crystal; functional; remark; log10(kf/s⁻¹) at 200 °C, per site at unit coverages; log10(kf/s⁻¹) at 300 °C, per site at unit coverages; log10(kf/s⁻¹) at 400 °C, per site at unit coverages; log₁₀(k_−1/s⁻¹), reverse step, per site with θ = 1 for each reacting adsorbate, T = 300 °C
cyclo[C(CHC)CHCCHCHCH]* + O* → cyclo[C(CHC)CCCHCHCH]* + OH* on Ru(101̄1); harmonic transition-state theory on rev-vdW-DF2; "this method missed its lab check on barriers; the barrier may be too low, as DFT didn't follow the whole path"; -3.7; -0.8; 1.3; 2.4
*CH₃C(O)CC(CH₃)O + *O → *CH₃C(O)CC(CH₂)O + *OH on Mo(110); harmonic transition-state theory on r2SCAN+rVV10//rev-vdW-DF2; the same calculation in rev-vdW-DF2 missed its lab check on barriers; -0.6; 1.6; 3.1; 9.5